gaseous HfO, name: hafnium monoxide
functional: CCSD(T)//ωB97X-D3(BJ)
adiabatic ionization energy: 7.86 eV

gaseous La(iPrCp), name: (isopropylcyclopentadienyl)lanthanum
functional: r2SCAN-D4//ωB97X-D3(BJ)
remark: not checked against measurements; a ground state's spin is unsure
adiabatic ionization energy (the cation is rearranged): 4.61 eV
vertical electron affinity: 0.58 eV
adiabatic electron affinity: 0.62 eV

gaseous NiI, name: nickel monoiodide
functional: ωB97M-V//ωB97X-D3(BJ)
remark: not checked against measurements; the double hybrid and the other functionals disagree; includes a large, rough spin-orbit shift; a ground state's spin is unsure
adiabatic ionization energy: 8.59 eV

gaseous AlF2, name: aluminium difluoride
functional: PBE0-D3(BJ)//ωB97X-D3(BJ)
adiabatic ionization energy: 8.80 eV

gaseous BFBr2, name: dibromofluoroborane
functional: r2SCAN-D4//ωB97X-D3(BJ)
adiabatic ionization energy: 10.48 eV

gaseous GeH(CO), name: carbonylhydridogermanium
functional: ωB97M-V//ωB97X-D3(BJ)
remark: not checked against measurements
adiabatic ionization energy: 7.59 eV

gaseous GaMe(dmp), name: (3-dimethylaminopropyl)(methyl)gallium
functional: ωB97M-V//ωB97X-D3(BJ)
remark: not checked against measurements
adiabatic ionization energy: 4.67 eV

gaseous CF3CO, name: trifluoroacetyl radical
functional: ωB97M-V//ωB97X-D3(BJ)
adiabatic ionization energy: 8.55 eV
adiabatic electron affinity: 1.60 eV

gaseous W(tBu)Cl4, name: (tert-butyl)tetrachlorotungsten
functional: ωB97M-V//ωB97X-D3(BJ)
remark: not checked against measurements; a ground state's spin is unsure
adiabatic ionization energy: 8.11 eV

gaseous CHCl2I, name: dichloroiodomethane
functional: r2SCAN-D4//ωB97X-D3(BJ)
adiabatic ionization energy: 9.55 eV

gaseous Ta(NH2), name: amidotantalum
functional: CCSD(T)//ωB97X-D3(BJ)
remark: not checked against measurements; a ground state's spin is unsure
adiabatic ionization energy: 7.00 eV

gaseous GaCl(NEtMe), name: chloro(ethylmethylamido)gallium
functional: ωB97M-V//ωB97X-D3(BJ)
remark: not checked against measurements; the ion is at best metastable
adiabatic ionization energy: 6.91 eV